{"compound": "skutterudite iridium triantimonide", "method": "r2SCAN meta-GGA", "phonon free energy at 50 K [meV/atom]": 27, "phonon free energy at 100 K [meV/atom]": 23, "phonon free energy at 200 K [meV/atom]": 2, "phonon free energy at 298 K [meV/atom]": -30, "phonon free energy at 600 K [meV/atom]": -171, "phonon free energy at 1000 K [meV/atom]": -418}
{"compound": "minyulite (KAl₂(PO₄)₂F·4H₂O)", "method": "r²SCAN+rVV10 and r²SCAN", "elastic constant C44 [GPa]": 32.1, "elastic constant C55 [GPa]": 34.2, "elastic constant C66 [GPa]": 56.5}
{"compound": "palladium disulfide", "space_group": "C2/m", "system": "T = 600 K", "method": "r²SCAN+rVV10", "lattice thermal conductivity [W/m-K]": 7.3, "lattice thermal conductivity without isotope scattering [W/m-K]": 7.4, "lattice thermal conductivity of a polycrystal with 100 nm grains [W/m-K]": 5.8, "thermal diffusivity due to phonons [mm²/s]": 3.4, "constant-volume heat capacity [MJ/(m³ K)]": 2.13, "heat-capacity-weighted anharmonic phonon linewidth as a percentage of frequency": 2.5}
{"compound": "Zn(dca)2", "space_group": "Pnma", "system": "electron carriers", "method": "r²SCAN + spin-orbit coupling", "Seebeck coefficient S at T = 600 K and doping concentration 1e+18 cm⁻³ [uV/K]": -732, "Seebeck coefficient S at T = 600 K and doping concentration 1e+19 cm⁻³ [uV/K]": -534, "Seebeck coefficient S at T = 600 K and doping concentration 1e+20 cm⁻³ [uV/K]": -337, "Seebeck coefficient S at T = 600 K and doping concentration 1e+21 cm⁻³ [uV/K]": -152}
{"compound": "BaYCuTe₂S", "space_group": "Cmcm", "method": "r²SCAN + spin-orbit coupling", "remark": "The undoped crystal's own electrons and holes change the coefficient by 10 μV/K or more up to 10¹⁹ per cm³ at 900 K, and the second set's often at heavier doping and lower temperature too. Those values hang on the gap, and on giving electrons and holes the same relaxation time. r2SCAN usually makes a gap too narrow. HSE06 gives these bands a gap of 1.06 eV", "intrinsic electron or hole concentration at 600 K [per cm³]": 4.2e+16, "intrinsic electron or hole concentration at 900 K [per cm³]": 8.1e+17}
{"compound": "BaCaAgBi intermetallic", "space_group": "F4̄3m", "method": "r²SCAN+rVV10", "volume [Å^3/atom]": 32.0}
{"compound": "BaSrTiS₄ (barium strontium titanium sulfide)", "space_group": "P2₁/m", "method": "r²SCAN+rVV10", "remark": "has imaginary modes", "most negative phonon frequency [1/cm]": -20, "phonon cutoff frequency [1/cm]": 505, "maximum ωLO(Γ) [1/cm]": 505}
{"compound": "Ba₅HfN₄F₂", "space_group": "Amm2", "method": "r2SCAN meta-GGA", "highest electromechanical coupling k² in the thickness-shear mode [%]": 13.9, "maximum effective transverse piezoelectric coefficient e31,f [C/m²]": 0.80, "highest figure of merit for piezoelectric energy harvesting [GPa]": 4.2}